perovskite polymorph of GdScO3, monodomain P21/m phase under -2% (001) epitaxial strain, pseudocubic axes chosen so that a ≤ b, 0 K, lattice vectors fixed; r2SCAN+rVV10 with PBEsol's Born charges and ε∞ (remark: not checked against measurements); minimum principal static relative permittivity: 19.6; intermediate principal static relative permittivity: 25.5; largest principal static dielectric constant: 27.0
Si(100)-(2×1), with one OH and one H on each dimer, and every OH on the same side of the row, O atom (in C5H8O2; bonded to C, and to Si of the surface; accepting an H bond from O) of reacted acetylacetone (enol) (inserted into a surface Si-Si bond), coverage 0.85 per nm²; r2SCAN ΔSCF on r2SCAN+rVV10 geometries (remark: other products may be lower); O 1s binding energy (referenced to the vacuum level of the adsorbate-free surface, calibrated to one measured line): 536.35 eV
cyclo[CH2CH2CH2CH2CH2CH2] adsorbed on Mo(110); rev-vdW-DF2 (remark: this method missed its lab check on binding energies); Gibbs adsorption energy within the harmonic approximation at 200 °C and 10 Pa: 0.43 eV; Gibbs adsorption energy within the harmonic approximation at 300 °C and 10 Pa: 0.65 eV; Gibbs adsorption energy within the harmonic approximation at 400 °C and 10 Pa: 0.87 eV
the gas-phase reaction BH2(NEt2) → BH3 + EtN=CHMe; transition-state theory on CCSD(T)//PBE0-D3(BJ) (remark: not checked against measurements; the saddle lies below the separated products); log10 of the high-pressure-limit rate constant in s⁻¹ at 200 °C: -10.4; log10 of the high-pressure-limit rate constant in s⁻¹ at 300 °C: -6.2; log10 of the high-pressure-limit rate constant in s⁻¹ at 400 °C: -3.2
breaking of the Ta-O bond in a cluster model of Ta2O5, TaO(OH)2-OTaO(OH)2, by aqueous H2O2 along a pathway that preserves the latter's O-O bond, 3 extra explicit H2O, [etchant] = 1 M, incoming ligand coordinates to the metal first; PBE0-D3(BJ)/SMD//B3LYP-D4 (remark: this method missed its lab check; in ωB97M-V/SMD it lies below a neighboring minimum, so is no barrier from that side; includes the metal's uptake of water; the metal may hold too few waters; forms with a further bridge, which can be much lower, were left out); G(TS2) − G(separated reactants) for H transfer at 25 °C: -46.2 kJ mol⁻¹
amorphous oxide with a metal composition of In:Ga:Zn = 1:1:4, Zn atom (bonded to 4 O; 3.93 Å from the defect) at an O vacancy holding one H (charge -1; as H on metal; the missing O was bonded to 4 Zn; nearest metals Zn at 1.5 Å, Zn at 1.7 Å, In at 2.1 Å, Zn at 2.7 Å and Zn at 3.3 Å); HSE06 on r2SCAN geometries (remark: such values missed their lab check; a learned potential made the glass; it may ionize in a larger cell; metals trap two of the electrons, and in HSE06 such forms are almost never as stable as charge +1); C_Q(⁶⁷Zn): 16.9 MHz
gas-phase dissociative electron attachment e⁻ + PH2(OEt) → PH(OEt)⁻ + H; PBE0-D3(BJ)//ωB97X-D3(BJ) (remark: not checked against measurements); minimum energy thermochemically required for the reaction at 0 K: 2.43 eV
interstitial F in the subsurface of Si-terminated NiSi2(111), most stable subsurface site within 2.58 Å of the surface, 2.0 F per nm²; rev-vdW-DF2 (remark: this method missed its lab check on pure metals); energy of absorption per F atom from HF gas, releasing ½ H2 gas (negative for exothermic uptake): 1.95 eV; relative energy vs. surface F: 3.48 eV
gaseous Ti(O)H, name: hydridooxotitanium; ωB97M-V//ωB97X-D3(BJ); contribution of titanium 3d atomic orbitals to the molecular orbital that loses an electron on vertical ionization: 94 %; proportion of the orbital losing an electron on vertical ionization that is not described by the free atoms' occupied shells: 6 %; r.m.s. radius of the orbital that loses an electron on vertical ionisation: 1.0 angstrom
bare NiSi(010), in the setting Pnma, whose b is the shortest axis, C atom (bonded to O and 2 C, and to Si of the surface) of intact adsorbed acetone, coverage 0.89 per nm²; r2SCAN+rVV10 (remark: the thin slab distorts; the surface is metastable, as it has a lower form); length of the C–O bond: 1.45 angstrom; d_C-C: 1.52 angstrom; bond length between adsorbate C and surface Si: 2.00 angstrom; perpendicular height above the outermost heavy atom of the adsorbate-free substrate: 1.8 angstrom
clean germanium (001) surface with a 2×1 reconstruction, reaction 2 Bi (top layer) → Bi2(g) + a dimer vacancy (desorption of a group V dimer) at the two atoms of one dimer (bare Bi and bare Bi), periodic surface cell, 2.56 nm²; RPBE//r2SCAN+rVV10 (remark: not checked against measurements; its electronic state is in doubt); reaction energy including product desorption: 3.26 eV
gaseous Cu(OMe), name: methoxocopper; ωB97M-V//ωB97X-D3(BJ) (remark: not checked against measurements); vertical IP: 8.46 eV; AIE: 8.27 eV; E(neutral) − E(anion) with both at the neutral equilibrium geometry: 0.92 eV; electron affinity E(optimized neutral) − E(optimized anion): 1.00 eV; anion VDE: 1.09 eV
Ti5Si3 in P63/mcm, 0.2 at.% excess Si; r2SCAN + transition-state theory with r2SCAN vibrations (remark: this method missed its lab check on diffusion in compounds; uses lower magnetic states in which it wasn't relaxed; a lower path may exist); activation energy for net-transport (non-tracer) diffusion of Si along the c axis at 300 °C: 2.52 eV; log₁₀ of the c-axis Si diffusivity for net mass transport (not the tracer diffusivity) in cm²/s at 100 °C: -36.3; log₁₀ of the c-axis Si diffusivity for net mass transport (not the tracer diffusivity) in cm²/s at 300 °C: -24.4; log₁₀ of the c-axis Si diffusivity for net mass transport (not the tracer diffusivity) in cm²/s at 400 °C: -21.1; D_0,c(Si), net-transport diffusivity, not tracer: 0.005 cm²/s; ΔV* for Si diffusion ∥ c (net transport, not tracer): 0.25 atomic volumes
gas-phase dissociative ionization e⁻ + Si(NH2)(OMe)2 → Si(NH2)(OMe) + OCH3⁺ (rearranged) + 2 e⁻; CCSD(T)//ωB97X-D3(BJ) (remark: not checked against measurements); minimum energy thermochemically required for the reaction at 0 K: 9.95 eV
amorphous Al2O3 with 7.2 OH/nm², full inhibitor layer of trichloro(propyl)silane (bound by Si(nPr)Cl3 + H* → SiC3H7Cl2* + HCl), A = 1.11 nm², θ = 2.7 molecules nm⁻²; rev-vdW-DF2//r2SCAN+rVV10 (remark: r2SCAN+rVV10 missed its lab check on layers' densities and losses; one patch of a glass that a learned potential made; the slab has a lower form); average reaction energy per molecule: -0.84 eV; reaction energy for reinstating the most weakly bound molecule in the layer: -0.77 eV
amorphous InGaZnO4 with 6.9 OH/nm², reaction aniline → NHPh* + H* (by N-H scission), cell footprint 1.16 nm², gas pressure set to 10 Pa; transition-state theory on r2SCAN+rVV10 (remark: this method missed its lab check on sticking probabilities; one patch of a glass that a learned potential made; the slab has a lower form; with estimated vibrations); k_B T² d ln k/dT for the reaction from the adsorbed state at 250 °C: 0.54 eV; base-10 logarithm of the Arrhenius A factor for reaction from the adsorbed precursor state in s⁻¹ at 250 °C: 13.3; log10 of the forward rate constant from the adsorbed state (s⁻¹) at 250 °C: 8.2; log10 k_r (reverse reaction, k_r in s⁻¹) at 250 °C: 7.2; log10(r_fwd / s⁻¹) per site at 250 °C, reverse reaction neglected: 4.3
reaction W(Cp)* + H* → W* + CpH* on W(110); rev-vdW-DF2 (remark: this method puts whole depositions too far uphill); reaction energy for separately adsorbed reactants and products: 0.55 eV
amorphous In-Ga mixed oxide with a molar In-to-Ga ratio of 3:1, Ga atom (with a share of the trapped electrons; neighbours O at 1.87, 2.00, 2.04 and 2.08 Å; nearest metal In at 2.64 Å; 1.99 Å from the defect) at an O vacancy (charge 0; the missing O was bonded to 1 In and 2 Ga; nearest metals Ga at 2.0 Å, In at 2.0 Å, Ga at 2.7 Å, Ga at 3.2 Å and In at 3.5 Å); LAK ΔSCF on r2SCAN geometries (remark: not checked against measurements; a learned potential made the glass); ΔBE(Ga 2p) relative to the Ga mean in the defect-free film: -0.38 eV
gas-phase reaction SnCl3(NH2) → SnCl3 + NH2; a collision-limit estimate on PBE0-D3(BJ) (remark: not checked against measurements); maximum possible log10 k∞ at 200 °C, k∞ in s⁻¹: -13.6; maximum possible log10 k∞ at 300 °C, k∞ in s⁻¹: -8.1; maximum possible log10 k∞ at 400 °C, k∞ in s⁻¹: -4.3
gas-phase ion-pair formation e⁻ + Co(C2Me2)(CO)(NO) → Co(CO)(NO)⁻ + MeC≡CMe⁺ + e⁻, C2Me2: 2-butyne; PBE0-D3(BJ)//ωB97X-D3(BJ) (remark: not checked against measurements); minimum energy thermochemically required for the reaction at 0 K: 9.30 eV
VC in Fm-3m, cubic, interstitial H atom, energetically preferred site, H with 1 neighboring C; r²SCAN (remark: run without spin, though r2SCAN would give the crystal moments); closest H-C contact: 1.13 angstrom; shortest distance from H to any C site of the undistorted host lattice: 1.07 angstrom
NH3 on the Si-terminated PtSi(011) surface (axes b < a < c); r2SCAN+rVV10//rev-vdW-DF2 (remark: the same calculation in rev-vdW-DF2 missed its lab check); adsorption energy E_ads (negative = bound): -1.42 eV
pristine Rh(111), C atom (bonded to 2 C and 2 Co) of intact adsorbed dicobalt hexacarbonyl tert-butylacetylene, θ = 1.01 nm⁻²; r2SCAN ΔSCF on r2SCAN+rVV10 geometries (remark: not checked against measurements; at best metastable, as a reacted form is lower); core-level C 1s binding-energy shift (relative to C bonded to 2 C and 2 Co in gaseous CCTBA, after adding the adsorbate-free surface's work function): -1.49 eV; initial-state part of the C 1s shift (relative to C bonded to 2 C and 2 Co in gaseous CCTBA, after adding the adsorbate-free surface's work function): 0.67 eV; final-state (screening) part of the C 1s shift (relative to C bonded to 2 C and 2 Co in gaseous CCTBA, after adding the adsorbate-free surface's work function): -2.16 eV
gas-phase reaction MoOF4 + HOSiH2OSiH2OH → MoO(OSiH2OSiH2OH)F3 + HF, second reactant: a molecular model of a pair of neighbouring silanols; surface modeled: silica; ωB97X-D3(BJ); d(Mo-F) for the reacting bond of reactant 1: 1.84 angstrom; Mayer bond order (MBO) of the reactive Mo–F bond in the first reactant: 0.90; Hirshfeld charge q_Mo in reactant 1: 1.13 e; H-O distance (shorter reacting bond in the second reactant): 0.96 Å; H-O Mayer bond order (shorter reacting bond in the second reactant): 0.94; H-O distance (longer reacting bond in the second reactant): 0.97 Å
gas-phase reaction InH2(OMe) → InH + MeOH; PBE0-D3(BJ) (remark: not checked against measurements); ΔH‡ (298 K), one step: 169.0 kJ mol⁻¹; entropy of activation at 298 K and 1 bar (one step): 8 J/(mol K)
aqueous cleavage of the Hf-O bond of Hf(OH)3-OY(OH)2(H2O) (a cluster model of doped or mixed HfO2) by HCl, 3 additional explicit water molecules, 1 M preassociated etchant, incoming ligand binds to the metal first; ωB97M-V/SMD//B3LYP-D4 (remark: this method missed its lab check; the change with temperature is unreliable; the metal has fewer neighbors than in many solids, so may react far more easily than its film; the metal may hold too few waters; ωB97M-V's barriers on metals are below measured ones; forms with a further bridge, which can be much lower, were left out); activation free energy at 80 °C (largest rise from the reactants or any earlier minimum): 81.2 kJ mol⁻¹; log10 k (Eyring, per bond, k in s⁻¹, 80 °C, 1 M preassociated etchant): 0.9
gas-phase reaction InH2(NiPr2) → InH + HNiPr2; transition-state theory on PBE0-D3(BJ) (remark: not checked against measurements); log10 of the high-pressure-limit rate constant in s⁻¹ at 200 °C: -7.2; log10 of the high-pressure-limit rate constant in s⁻¹ at 300 °C: -3.6; log10 of the high-pressure-limit rate constant in s⁻¹ at 400 °C: -1.1
EI fragmentation of gaseous Si(NH3) to Si⁺ (Si(NH3) + e⁻ → Si⁺ + NH3 + 2e⁻); ωB97M-V//ωB97X-D3(BJ) (remark: not checked against measurements); minimum energy thermochemically required for the reaction at 0 K: 8.79 eV
clean Si0.5Ge0.5(001)-2×1, strained to the lattice of Si (−2.0%), reaction As (adatom) + Si (top layer) → As (top layer) + Si (adatom) (an adatom's exchange into the top layer), 2.36 nm² cell; r2SCAN+rVV10 (remark: one random arrangement of the alloy); zero-point energy difference between transition state and initial state: -0.03 eV; zero-point energy correction to the reaction energy: -0.01 eV
α-cristobalite SiO2(101) surface with 4.9 single silanol groups per nm², C atom (in a molecule with no bond to the surface; bonded to 3 H and O; one of 3 alike) of intact adsorbed SiPh(OMe)3, θ = 0.61 nm⁻²; r2SCAN ΔSCF on r2SCAN+rVV10 geometries (remark: not checked against measurements); core-level C 1s binding-energy shift (relative to C bonded to 3 H and O in gaseous SiPh(OMe)3): 0.35 eV; initial-state part of the C 1s shift (relative to C bonded to 3 H and O in gaseous SiPh(OMe)3): 1.16 eV; final-state (screening) part of the C 1s shift (relative to C bonded to 3 H and O in gaseous SiPh(OMe)3): -0.81 eV
amorphous TiO2 with 4.1 OH/nm², reaction O-H* + SiMe3(NMe2) → O-SiMe3* + HNMe2 (SiMe3(NMe2) = (dimethylamino)trimethylsilane), cell footprint 1.46 nm², gas pressure set to 10 Pa; transition-state theory on optB88-vdW//r2SCAN+rVV10 (remark: not checked against measurements; one patch of a glass that a learned potential made); lg(k_des/s⁻¹) for gaseous product desorption, T = 250 °C: 12.6
clean (01-12) surface of Cr2O3, reaction Cr(hfac)2* + Hhfac(g) → Cr(hfac)3* + H* (on O) at a top Cr atom (originally bonded to 5 O), 1.32 nm^2 surface supercell; r2SCAN+rVV10 (remark: not checked against measurements; a state may be metastable; crowded by its periodic images); reaction energy of the ligand's uptake: -2.19 eV